formula  symmetry  case  method  remark  result
RuTi  Pm$\bar{3}$m  vacancy-mediated migration of tungsten, on Ti's site, paired with a vacancy of Ti  PBEsol on r²SCAN geometries  not checked against measurements; activation energies built on it missed their lab check  3D migration barrier 3.76 eV; peak energy of the highest impurity–vacancy exchange step, measured from the most strongly bound impurity–vacancy pair 3.76 eV
TiAlN2  I41/amd  Mo migration by the interstitial mechanism, an ordered alloy  PBEsol on r²SCAN geometries  not checked against measurements; a lower path may be missing  3D migration barrier 2.17 eV; solution energy at the highest saddle point, relative to bulk Mo 11.52 eV
Mo$_{2}$C  Pbcn  vacancy-mediated migration of nickel, on Mo's site, paired with a vacancy of Mo, axes a < c < b  PBEsol on r²SCAN geometries  not checked against measurements; a lower path may be missing; activation energies built on it missed their lab check  E$_{m}$ along [001] 2.80 eV; in-plane (010) migration barrier, upper bound 2.94 eV; upper bound on the barrier to 3D long-range migration, E$_{m}$ 3.04 eV; peak energy of the highest impurity–vacancy exchange step, measured from the most strongly bound impurity–vacancy pair 1.69 eV
Pt adatom on Al-terminated fluorite PtAl2(111)  -  ideal cut, lowest-energy termination  DFT-r2SCAN  this method missed its lab check on pure metals' adatoms; a lower form of the defect may exist  migration energy 1.71 eV; ΔE$_{f}$ + ΔE$_{m}$ for diffusive transport, stoichiometric crystal at 300 °C 2.94 eV
Ta$_{2}$C  P$\bar{3}$m1  vacancy-mediated migration of aluminum, on Ta's site, paired with a vacancy of Ta  RPBE on r²SCAN geometries  not checked against measurements; activation energies built on it missed their lab check  migration barrier within the (001) plane 3.33 eV; upper bound on the barrier to 3D long-range migration, E$_{m}$ 5.49 eV; peak energy of the highest impurity–vacancy exchange step, measured from the most strongly bound impurity–vacancy pair 1.65 eV
diffusion of the Al interstitial or interstitialcy in bulk diamond-cubic Si  -  charge +1  DFT-PBEsol  not checked against measurements; no finite-size charge correction; not relaxed in its magnetic state  E$_{m}$ 1.17 eV
Al adatom on the Al-terminated D0_22 Al$_{3}$Ta(001) surface  -  ideal cut, lowest-energy termination  DFT-PBEsol  the same calculation in r2SCAN missed its lab check on pure metals' adatoms; this ideal face wouldn't be stable in equilibrium  migration energy 0.89 eV; migration barrier counted from the lowest metastable state on its path 0.80 eV
diffusion of the Cu vacancy along the coincidence interface of Al-terminated θ-CuAl2(001) with TiN(001)  -  matched at 1:4 surface cells, rotated by 0°, TiN strained by 0.3% and 0.3%  RPBE  the same calculation in r2SCAN missed its lab check; an idealized interface  activation energy for migration along [010] 0.97 eV; activation energy for migration along [$\bar{1}$00] 0.97 eV; migration barrier along the easiest direction, referenced to bulk 0.31 eV; migration barrier in the easiest direction minus the bulk's, plus the segregation energy 0.39 eV
WSi2  I4/mmm  La migration by the vacancy mechanism, on Si's site, paired with a vacancy of Si  PBEsol on r²SCAN geometries  not checked against measurements; an upper bound; activation energies built on it missed their lab check  migration barrier within the (001) plane 2.09 eV; upper bound on the barrier to 3D long-range migration, E$_{m}$ 3.16 eV
Ta$_{2}$N  P$\bar{3}$1m  vacancy-mediated migration of molybdenum, on Ta's site, paired with a vacancy of Ta  DFT-r2SCAN  not checked against measurements; activation energies built on it missed their lab check  migration barrier within the (001) plane 3.65 eV; upper bound on the barrier to 3D long-range migration, E$_{m}$ 4.41 eV; peak energy of the highest impurity–vacancy exchange step, measured from the most strongly bound impurity–vacancy pair 3.41 eV
TiAl$_{3}$  I4/mmm  vacancy-mediated migration of platinum, on Al's site, paired with a vacancy of Al  RPBE on r²SCAN geometries  not checked against measurements; an upper bound; activation energies built on it missed their lab check  migration barrier within the (001) plane 1.42 eV; upper bound on the barrier to 3D long-range migration, E$_{m}$ 1.79 eV; peak energy of the highest impurity–vacancy exchange step, measured from the most strongly bound impurity–vacancy pair 1.42 eV
TiC  Fm$\bar{3}$m  migration of the cobalt interstitial  PBEsol on r²SCAN geometries  not checked against measurements  3D migration barrier 0.83 eV; solution energy at the highest saddle point, relative to bulk Co 6.43 eV
NiSi  Pnma  Co migration by the vacancy mechanism, on Si's site, paired with a vacancy of Si, axes b < a < c  optB86b-vdW on r²SCAN geometries  not checked against measurements; an upper bound; activation energies built on it missed their lab check  E$_{m}$ along [010] 0.67 eV; upper bound on the barrier to 3D long-range migration, E$_{m}$ 1.49 eV; peak energy of the highest impurity–vacancy exchange step, measured from the most strongly bound impurity–vacancy pair 0.42 eV
β-Ga$_{2}$O$_{3}$  -  vacancy-assisted diffusion of substitutional fluorine on oxygen sites, path: the lowest for long-range travel along one line, charge +1  DFT-HSE06  not checked against measurements  migration energy 3.49 eV
TiN  Fm$\bar{3}$m  vacancy-mediated migration of sodium, on Ti's site, paired with a vacancy of Ti  PBEsol on r²SCAN geometries  not checked against measurements; activation energies built on it missed their lab check  3D migration barrier 3.92 eV; peak energy of the highest impurity–vacancy exchange step, measured from the most strongly bound impurity–vacancy pair 2.57 eV
zinc-blende ZnS  F-43m  H migration by the interstitial mechanism, path: the lowest for long-range travel, charge -1  DFT-PBEsol  not checked against measurements  migration energy 0.99 eV; activation volume for migration (positive when the barrier increases with pressure) -0.2 Å^3; biaxial strain sensitivity of the activation energy for migration, (001) plane, tension positive, signed minimum over orientations -76 meV/%; maximum ∂E$_{m}$/∂ε$_{biax}$ over orientations, (001) plane, tensile strain positive 39 meV/%; minimum strain derivative of the migration barrier over orientations, uniaxial stress along [110] (tensile strain positive) -104 meV/%; highest change in migration barrier per unit tensile strain over all orientations, uniaxial stress along [110] 27 meV/%
Al$_{3}$Sc  Pm$\bar{3}$m  vacancy-mediated migration of lithium, on Al's site, paired with a vacancy of Al  PBEsol on r²SCAN geometries  not checked against measurements; activation energies built on it missed their lab check  3D migration barrier 1.03 eV; peak energy of the highest impurity–vacancy exchange step, measured from the most strongly bound impurity–vacancy pair 0.67 eV
ordered Hf$_{0.5}$Zr$_{0.5}$O$_{2}$  Pc  migration of the argon interstitial, an ordered alloy, path: the lowest for long-range travel along one line, charge 0  DFT-PBEsol  depends on the cell's size; not checked against measurements  migration energy 1.44 eV
HfN  Fm$\bar{3}$m  migration of the zinc interstitial  DFT-r2SCAN  not checked against measurements  3D migration barrier 2.88 eV; solution energy at the highest saddle point, relative to bulk Zn 11.05 eV; ΔE (true interstitial − most stable form, on a host atom's site) 1.86 eV; migration barrier for purely interstitial diffusion, without occupying a host lattice site 1.02 eV
C  Fd$\bar{3}$m  migration of the iron interstitial, path: the lowest for long-range travel, charge +1  DFT-HSE06  -  migration energy 1.13 eV
Hf adatom on HfSi$_{2}$(001) (C49 structure, Hf/Si termination)  -  ideal cut  DFT-r2SCAN  this method missed its lab check on pure metals' adatoms; its lowest form is Hf on Si's site plus Si adatom; a lower path may exist; uses lower magnetic states in which it wasn't relaxed; this ideal face wouldn't be stable in equilibrium  E$_{m}$ (∥ [100]) 1.19 eV; Arrhenius activation energy for diffusion (formation + migration) in direction [100], stoichiometric material at 300 °C 3.44 eV; migration energy barrier E$_{m}$ along [100] with respect to the path's lowest metastable configuration 0.95 eV; E$_{saddle}$ (along [100], relative to the unreconstructed defect) 1.10 eV; E$_{m}$ (⊥ [100]) 3.31 eV; E$_{f}$ + E$_{m}$, diffusion ⊥ [100], stoichiometric, 300 °C 5.56 eV
Cu  Fm-3m  W migration by the vacancy mechanism, path: the lowest for long-range travel, on Cu's site, paired with a vacancy of Cu  RPBE  -  migration energy 1.16 eV
Al adatom on Al/Y-terminated C15 Al2Y(111)  -  ideal cut, lowest-energy termination  RPBE  the same calculation in r2SCAN missed its lab check on pure metals' adatoms; uses lower magnetic states in which it wasn't relaxed; this ideal face wouldn't be stable in equilibrium  migration energy 0.23 eV; ΔE$_{f}$ + ΔE$_{m}$ for diffusive transport, stoichiometric crystal at 300 °C 1.20 eV
Ti$_{2}$CN  I4$_{1}$/amd  vacancy-assisted diffusion of substitutional molybdenum on titanium sites, an ordered alloy  optB86b-vdW on r²SCAN geometries  not checked against measurements; activation energies built on it missed their lab check  E$_{m}$ along [100] 4.64 eV; upper bound on the barrier to 3D long-range migration, E$_{m}$ 5.13 eV; peak energy of the highest impurity–vacancy exchange step, measured from the most strongly bound impurity–vacancy pair 4.60 eV